Relaxed structures from a DFT study of Ni on Ga's site at the Ga core of the perfect 60° dislocation in GaP (F-43m)

They can include metastable forms and reference structures, such as a clean host or a free molecule. Learned potentials proposed many of the starting structures, and made any amorphous part.

The defect in the dipole's cell (Ga287NiP288, charge -1, net moment 2 μB), relaxed in r2SCAN:
576
Lattice="18.2202 -18.9769 -0.8794 21.7806 18.9769 0.4988 0 0 15.4207" pbc="T T T"
P 23.88 -0.407 -0.223
P 22.125 -3.561 -0.002
Ga 17.62 -2.767 -0.016
Ga 24.343 -2.752 0.003
P 20.067 -6.722 0.144
Ga 22.285 -5.93 0.123
P 15.47 -3.606 0.068
P 19.847 -16.211 0.194
Ga 22.136 -15.414 0.192
P 22.296 -13.04 0.219
Ga 17.856 -12.254 0.248
Ga 24.569 -12.278 0.235
P 17.903 -9.89 0.247
P 24.62 -9.881 0.212
Ga 20.118 -9.089 0.204
Ga 26.874 -9.071 0.249
P 26.877 -6.65 0.185
Ga 15.634 -5.954 0.203
Ga 29.129 -5.752 0.246
P 29.156 -3.301 0.163
Ga 15.473 -15.427 0.256
P 15.641 -13.065 0.308
P 10.661 -0.657 0.265
Ga 13.523 -9.124 0.363
P 13.469 -6.794 0.362
Ga 11.185 -2.927 0.386
P 11.328 -9.902 0.486
Ga 31.598 -2.597 0.454
Ga 9.107 -6.132 0.59
P 38.882 -0.419 0.637
P 6.884 -6.787 0.696
P 9.096 -3.843 0.709
P 32.093 -0.268 0.724
Ga 34.45 0.427 0.692
Ga 4.979 -2.75 0.845
P 35.029 2.753 0.824
Ga 33.115 6.759 0.933
P 5.516 -0.43 1.038
Ga 7.865 0.298 1.046
Ga 1.163 0.421 1.011
Ga 30.925 3.759 1.008
P 30.903 6.071 1.037
P 8.487 2.631 1.107
P 28.775 2.946 1.135
Ga 28.67 9.875 1.128
Ga 10.91 3.32 1.23
P 10.88 5.777 1.21
Ga 26.504 6.804 1.203
P 13.132 9.088 1.229
P 26.463 9.13 1.219
P 24.342 5.946 1.308
Ga 13.126 6.663 1.28
P 19.874 9.08 1.33
Ga 15.387 9.886 1.302
Ga 22.092 9.885 1.307
P 22.146 12.247 1.336
P 15.447 12.279 1.308
Ga 24.362 13.066 1.299
P 15.624 2.729 1.409
Ga 17.841 3.545 1.437
Ga 24.479 3.592 1.369
P 17.696 5.917 1.357
Ga 19.915 6.713 1.355
Ga 17.72 13.042 1.35
P 17.911 15.409 1.411
P 24.531 15.422 1.377
Ga 20.196 16.215 1.42
P 13.865 -0.51 1.496
P 22.323 2.752 1.451
Ga 16.015 0.371 1.591
P 20.535 -0.42 1.673
P 27.269 -0.309 1.697
Ga 22.707 0.403 1.657
P 18.759 -3.572 1.933
Ga 20.948 -2.769 1.896
P 25.578 -3.506 1.97
Ga 14.347 -2.81 1.977
Ga 27.83 -2.633 2.019
Ga 18.774 -15.409 2.128
Ga 21.188 -12.247 2.147
P 21.241 -9.874 2.133
Ga 23.482 -9.087 2.129
P 16.744 -6.744 2.131
P 23.449 -6.705 2.065
Ga 18.934 -5.933 2.063
Ga 25.686 -5.889 2.089
Ga 29.29 0.83 2.082
P 16.529 -16.233 2.164
P 18.948 -13.043 2.167
P 27.998 -9.913 2.195
Ga 16.803 -9.098 2.18
P 30.265 -6.607 2.205
Ga 14.581 -12.254 2.25
P 14.608 -9.909 2.276
Ga 12.371 -6.031 2.306
Ga 32.551 -5.856 2.347
P 12.256 -3.711 2.292
Ga 10.227 -9.161 2.435
P 32.702 -3.467 2.39
P 10.202 -6.855 2.491
Ga 35.05 -2.738 2.461
Ga 5.844 -5.97 2.647
P 35.547 -0.406 2.576
Ga 37.834 0.402 2.567
P 5.93 -3.632 2.747
Ga 8.142 -2.971 2.676
Ni 31.503 0.613 2.668
Ga 34.024 3.613 2.771
P 34.159 5.951 2.84
P 2.2 -0.398 2.933
P 31.859 2.814 2.894
P 8.761 -0.704 2.998
Ga 4.493 0.411 2.963
P 5.007 2.75 2.997
Ga 7.36 3.475 3.03
P 7.464 5.874 3.049
Ga 29.809 6.824 2.977
P 29.776 9.136 3.032
Ga 27.68 3.746 3.054
P 27.612 6.063 3.108
Ga 9.75 6.631 3.117
Ga 12.008 9.935 3.136
P 12.172 2.613 3.195
P 14.304 5.89 3.229
Ga 23.235 6.735 3.238
P 16.518 9.085 3.237
P 23.187 9.091 3.227
Ga 25.381 9.91 3.162
P 25.413 12.252 3.21
Ga 12.619 0.241 3.314
P 25.592 2.796 3.294
Ga 14.409 3.498 3.296
P 21.042 5.922 3.286
Ga 16.543 6.701 3.272
Ga 18.759 9.872 3.257
P 18.822 12.243 3.275
Ga 21.064 13.044 3.273
P 21.257 15.407 3.337
Ga 23.504 16.239 3.319
P 19.006 2.75 3.388
Ga 21.196 3.559 3.363
Ga 26.022 0.463 3.546
P 17.198 -0.424 3.565
P 23.874 -0.409 3.616
Ga 19.375 0.395 3.563
Ga 17.62 -2.766 3.839
P 15.471 -3.605 3.923
P 22.124 -3.562 3.852
Ga 24.341 -2.753 3.852
P 19.847 -16.21 4.047
Ga 22.136 -15.413 4.046
P 20.067 -6.721 3.999
P 26.883 -6.643 4.039
Ga 22.285 -5.93 3.977
P 29.173 -3.281 4.012
Ga 15.49 -15.418 4.104
P 22.297 -13.039 4.073
Ga 24.57 -12.276 4.089
Ga 17.861 -12.25 4.102
P 17.905 -9.888 4.102
P 24.622 -9.878 4.067
Ga 20.12 -9.087 4.058
Ga 26.877 -9.066 4.104
Ga 15.635 -5.953 4.058
Ga 29.136 -5.736 4.1
P 10.66 -0.657 4.12
P 15.648 -13.058 4.162
Ga 13.524 -9.121 4.217
P 13.47 -6.791 4.217
Ga 11.184 -2.927 4.241
P 11.328 -9.896 4.341
Ga 31.629 -2.541 4.299
Ga 9.106 -6.132 4.445
P 6.884 -6.787 4.55
P 38.879 -0.416 4.487
Ga 34.539 0.432 4.522
P 9.095 -3.843 4.564
P 32.233 -0.214 4.554
Ga 4.98 -2.75 4.699
P 35.055 2.763 4.665
Ga 30.924 3.794 4.8
Ga 33.114 6.767 4.783
P 5.517 -0.43 4.892
Ga 7.866 0.298 4.9
Ga 1.161 0.421 4.865
P 30.896 6.097 4.883
P 8.487 2.632 4.962
P 28.749 3.035 4.986
Ga 28.67 9.875 4.98
Ga 10.911 3.321 5.085
P 10.881 5.778 5.065
Ga 13.126 6.664 5.134
Ga 26.506 6.8 5.051
P 13.133 9.09 5.084
P 26.464 9.127 5.072
Ga 24.48 3.592 5.21
P 17.696 5.917 5.212
P 24.343 5.945 5.16
Ga 19.915 6.713 5.209
P 19.875 9.08 5.184
Ga 15.387 9.888 5.154
Ga 22.092 9.885 5.161
P 22.146 12.247 5.191
P 15.448 12.282 5.157
Ga 17.72 13.045 5.204
Ga 24.362 13.066 5.153
P 24.532 15.423 5.231
P 15.624 2.73 5.263
P 22.325 2.752 5.303
Ga 17.841 3.545 5.291
P 17.911 15.412 5.262
Ga 20.196 16.217 5.274
P 13.865 -0.51 5.351
Ga 16.015 0.371 5.446
P 20.54 -0.418 5.527
P 27.186 -0.334 5.527
Ga 22.715 0.405 5.505
Ga 29.144 0.849 5.634
P 18.761 -3.57 5.788
P 25.577 -3.508 5.824
Ga 14.347 -2.809 5.832
Ga 20.949 -2.767 5.75
P 23.449 -6.705 5.92
Ga 18.936 -5.93 5.918
Ga 25.686 -5.89 5.942
Ga 27.833 -2.643 5.862
P 16.536 -16.23 6.018
Ga 18.78 -15.407 5.984
P 18.95 -13.042 6.022
Ga 21.19 -12.246 6.002
P 21.242 -9.873 5.988
P 27.998 -9.912 6.05
Ga 16.808 -9.093 6.035
Ga 23.483 -9.087 5.984
P 16.746 -6.74 5.986
Ga 14.593 -12.241 6.103
P 14.613 -9.9 6.13
P 30.267 -6.606 6.058
P 12.256 -3.71 6.147
Ga 12.372 -6.03 6.161
Ga 32.554 -5.858 6.195
P 32.71 -3.466 6.236
Ga 10.227 -9.159 6.29
P 10.202 -6.853 6.347
Ga 35.058 -2.739 6.317
P 35.572 -0.409 6.438
Ga 37.853 0.403 6.43
Ga 5.844 -5.97 6.501
Ga 8.142 -2.971 6.531
Ga 31.374 0.691 6.532
P 5.93 -3.631 6.602
Ga 34.09 3.639 6.612
P 31.888 2.97 6.729
P 34.173 5.971 6.69
P 2.201 -0.398 6.786
Ga 4.494 0.411 6.817
Ga 29.804 6.831 6.829
P 8.76 -0.703 6.854
P 5.008 2.751 6.851
Ga 7.361 3.475 6.885
Ga 27.659 3.762 6.927
P 7.465 5.874 6.904
P 29.774 9.142 6.887
P 27.607 6.075 6.97
Ga 9.75 6.631 6.972
Ga 12.009 9.936 6.99
Ga 25.381 9.911 7.014
P 12.172 2.613 7.05
P 14.304 5.89 7.084
P 21.041 5.922 7.141
Ga 16.543 6.701 7.126
Ga 23.235 6.735 7.091
P 16.519 9.084 7.089
P 23.187 9.091 7.081
Ga 18.76 9.872 7.111
P 18.823 12.242 7.128
P 25.413 12.253 7.064
Ga 21.064 13.044 7.127
Ga 12.619 0.241 7.169
P 19.006 2.751 7.242
P 25.578 2.805 7.152
Ga 14.41 3.498 7.151
Ga 21.196 3.56 7.216
P 21.258 15.408 7.191
Ga 23.505 16.239 7.174
P 17.199 -0.424 7.419
Ga 19.375 0.396 7.415
Ga 26.013 0.482 7.41
P 23.871 -0.408 7.474
P 22.125 -3.561 7.708
Ga 17.621 -2.765 7.694
Ga 24.343 -2.752 7.707
Ga 22.286 -5.929 7.832
P 15.471 -3.604 7.778
P 19.851 -16.209 7.903
Ga 22.139 -15.413 7.902
P 22.298 -13.039 7.929
Ga 24.571 -12.277 7.945
P 24.622 -9.879 7.922
Ga 20.121 -9.087 7.913
P 20.068 -6.72 7.854
P 26.881 -6.646 7.895
Ga 15.636 -5.952 7.913
P 29.168 -3.289 7.871
Ga 15.499 -15.419 7.959
P 15.649 -13.058 8.017
Ga 17.863 -12.25 7.957
P 17.906 -9.887 7.957
Ga 26.877 -9.069 7.959
Ga 29.135 -5.748 7.956
P 10.66 -0.656 7.976
Ga 13.525 -9.118 8.072
P 13.47 -6.79 8.073
Ga 11.184 -2.926 8.097
P 11.329 -9.894 8.196
Ga 31.626 -2.622 8.168
Ga 9.107 -6.131 8.301
P 38.894 -0.418 8.346
P 6.884 -6.784 8.406
P 9.095 -3.842 8.419
P 32.241 -0.304 8.425
Ga 34.554 0.426 8.376
P 35.059 2.761 8.521
Ga 4.979 -2.751 8.555
Ga 33.119 6.769 8.638
P 5.514 -0.43 8.749
Ga 1.17 0.422 8.722
Ga 30.907 3.818 8.684
P 30.894 6.114 8.74
Ga 7.864 0.298 8.756
P 8.486 2.631 8.818
P 28.746 3.02 8.842
Ga 28.669 9.878 8.837
Ga 10.91 3.32 8.94
P 10.88 5.777 8.92
Ga 26.499 6.812 8.91
P 13.133 9.089 8.938
P 26.461 9.136 8.929
P 24.339 5.948 9.018
Ga 13.126 6.663 8.989
P 19.875 9.081 9.039
Ga 15.388 9.885 9.007
Ga 22.093 9.885 9.017
P 22.146 12.247 9.046
P 15.449 12.278 9.008
Ga 24.362 13.065 9.009
P 15.626 2.73 9.119
Ga 17.842 3.545 9.146
Ga 24.47 3.596 9.073
P 17.697 5.917 9.067
Ga 19.916 6.713 9.065
Ga 17.722 13.041 9.059
P 17.917 15.408 9.117
P 24.531 15.422 9.087
Ga 20.202 16.216 9.129
P 13.866 -0.509 9.206
P 22.318 2.752 9.16
Ga 16.017 0.371 9.301
P 20.534 -0.42 9.382
P 27.168 -0.336 9.399
Ga 22.706 0.405 9.361
P 18.76 -3.57 9.643
Ga 20.948 -2.768 9.606
P 25.577 -3.509 9.68
Ga 14.348 -2.809 9.687
Ga 27.835 -2.65 9.729
Ga 29.074 0.882 9.668
Ga 18.782 -15.407 9.839
P 21.242 -9.873 9.843
Ga 23.483 -9.088 9.839
P 16.746 -6.74 9.841
P 23.449 -6.705 9.776
Ga 18.936 -5.931 9.773
Ga 25.686 -5.892 9.799
P 16.538 -16.231 9.874
P 18.951 -13.042 9.878
Ga 21.191 -12.246 9.857
P 27.997 -9.915 9.906
Ga 16.808 -9.093 9.89
P 30.266 -6.613 9.914
Ga 14.595 -12.241 9.958
P 14.613 -9.9 9.985
Ga 12.372 -6.029 10.017
P 12.257 -3.71 10.003
Ga 10.228 -9.158 10.146
Ga 32.557 -5.882 10.054
P 32.716 -3.499 10.1
P 10.202 -6.852 10.202
Ga 35.063 -2.751 10.172
P 35.577 -0.416 10.29
Ga 37.859 0.402 10.282
Ga 5.845 -5.971 10.359
Ga 8.142 -2.971 10.387
Ga 31.362 0.695 10.385
P 5.93 -3.632 10.458
Ga 34.097 3.642 10.468
P 34.173 5.972 10.546
P 2.198 -0.397 10.648
P 31.895 2.968 10.582
P 8.76 -0.704 10.709
Ga 4.492 0.411 10.675
P 5.006 2.75 10.708
Ga 7.36 3.474 10.74
Ga 29.804 6.838 10.692
P 29.774 9.146 10.745
Ga 27.65 3.774 10.784
P 7.464 5.873 10.759
P 27.605 6.083 10.823
Ga 9.749 6.629 10.827
Ga 12.008 9.93 10.846
P 12.172 2.613 10.905
P 14.304 5.889 10.939
P 16.518 9.084 10.945
P 23.187 9.091 10.938
Ga 25.381 9.91 10.875
P 25.413 12.252 10.922
Ga 12.62 0.241 11.024
P 25.574 2.805 11.009
Ga 14.41 3.497 11.006
P 21.042 5.922 10.998
Ga 16.543 6.7 10.981
Ga 23.235 6.735 10.951
Ga 18.76 9.871 10.967
P 18.822 12.242 10.985
Ga 21.064 13.045 10.984
P 21.256 15.408 11.05
Ga 23.504 16.24 11.031
P 19.006 2.751 11.099
Ga 21.196 3.559 11.076
P 17.2 -0.424 11.276
P 23.854 -0.413 11.333
Ga 19.377 0.396 11.274
Ga 25.987 0.478 11.284
Ga 17.621 -2.766 11.549
P 15.471 -3.604 11.633
P 22.123 -3.563 11.563
Ga 24.34 -2.756 11.565
P 20.067 -6.721 11.709
Ga 22.285 -5.931 11.688
P 29.168 -3.293 11.73
P 19.845 -16.21 11.762
Ga 15.498 -15.42 11.815
Ga 22.135 -15.414 11.759
P 22.296 -13.04 11.785
Ga 17.862 -12.251 11.813
Ga 24.569 -12.278 11.8
P 17.905 -9.888 11.812
P 24.621 -9.88 11.777
Ga 20.12 -9.088 11.769
Ga 26.876 -9.071 11.815
P 26.88 -6.648 11.751
Ga 15.635 -5.952 11.769
Ga 29.134 -5.753 11.813
P 10.66 -0.657 11.83
P 15.648 -13.06 11.872
Ga 13.525 -9.12 11.928
P 13.47 -6.791 11.928
Ga 11.184 -2.926 11.952
Ga 31.63 -2.636 12.022
P 11.329 -9.897 12.051
Ga 9.107 -6.132 12.157
P 38.874 -0.416 12.212
P 32.264 -0.323 12.243
Ga 34.563 0.42 12.23
P 6.885 -6.788 12.263
P 9.095 -3.843 12.275
Ga 4.98 -2.751 12.41
P 35.06 2.757 12.375
Ga 30.903 3.809 12.544
Ga 33.118 6.766 12.496
P 5.517 -0.431 12.604
Ga 7.865 0.298 12.611
Ga 1.159 0.421 12.582
P 30.894 6.107 12.596
P 8.487 2.631 12.673
P 28.739 3.021 12.69
Ga 28.671 9.873 12.698
Ga 10.91 3.319 12.795
P 10.88 5.776 12.775
Ga 13.126 6.661 12.844
Ga 26.504 6.802 12.776
P 13.133 9.086 12.794
P 26.463 9.128 12.788
Ga 24.477 3.594 12.939
P 17.695 5.917 12.922
P 24.342 5.946 12.876
Ga 19.915 6.713 12.921
P 19.874 9.08 12.895
Ga 15.389 9.881 12.866
Ga 22.092 9.885 12.873
P 22.145 12.247 12.902
P 15.449 12.272 12.871
Ga 17.72 13.04 12.917
Ga 24.361 13.066 12.865
P 24.531 15.422 12.943
P 15.624 2.729 12.974
P 22.323 2.752 13.019
Ga 17.84 3.545 13.003
P 17.911 15.409 12.98
Ga 20.196 16.216 12.988
P 13.865 -0.51 13.061
P 20.539 -0.419 13.243
Ga 16.015 0.371 13.156
Ga 22.713 0.405 13.231
P 27.161 -0.34 13.255
P 18.761 -3.57 13.498
P 25.574 -3.511 13.535
Ga 14.347 -2.81 13.542
Ga 20.949 -2.768 13.463
Ga 29.076 0.869 13.479
P 23.447 -6.707 13.631
Ga 18.935 -5.931 13.629
Ga 27.831 -2.653 13.588
P 16.524 -16.233 13.736
Ga 18.772 -15.409 13.698
P 18.946 -13.044 13.734
Ga 21.188 -12.247 13.713
P 21.24 -9.875 13.699
Ga 16.806 -9.095 13.745
Ga 23.481 -9.089 13.695
P 16.745 -6.741 13.696
Ga 25.684 -5.894 13.655
Ga 14.591 -12.245 13.814
P 14.612 -9.903 13.841
P 27.996 -9.916 13.761
P 30.265 -6.615 13.771
Ga 12.371 -6.032 13.872
Ga 32.554 -5.877 13.913
P 12.256 -3.711 13.858
Ga 10.227 -9.162 14.002
P 32.705 -3.493 13.966
Ga 35.047 -2.744 14.033
P 10.202 -6.856 14.057
Ga 5.844 -5.97 14.213
Ga 8.142 -2.971 14.242
P 35.528 -0.407 14.176
Ga 37.826 0.402 14.151
Ga 31.358 0.672 14.189
P 5.93 -3.631 14.313
Ga 34.089 3.633 14.325
P 31.892 2.947 14.433
P 34.171 5.966 14.401
P 2.2 -0.399 14.5
Ga 4.493 0.41 14.529
P 8.761 -0.704 14.564
P 5.007 2.75 14.563
Ga 7.36 3.474 14.595
P 7.464 5.873 14.614
Ga 29.811 6.819 14.558
P 29.777 9.132 14.604
Ga 27.677 3.745 14.67
P 27.614 6.062 14.685
Ga 9.749 6.628 14.682
Ga 12.008 9.929 14.701
Ga 25.38 9.911 14.729
P 12.172 2.612 14.761
P 14.303 5.889 14.795
Ga 16.543 6.7 14.838
Ga 23.234 6.735 14.807
P 16.518 9.083 14.803
P 23.186 9.091 14.793
Ga 18.759 9.871 14.823
P 18.823 12.241 14.841
P 25.412 12.253 14.776
Ga 21.064 13.044 14.839
Ga 12.62 0.241 14.879
P 25.587 2.797 14.869
Ga 14.409 3.497 14.862
Ga 21.195 3.559 14.932
P 21.041 5.922 14.853
P 21.257 15.407 14.904
Ga 23.504 16.239 14.885
P 19.005 2.751 14.954
P 17.197 -0.425 15.13
Ga 19.373 0.395 15.129
Ga 26.03 0.473 15.172
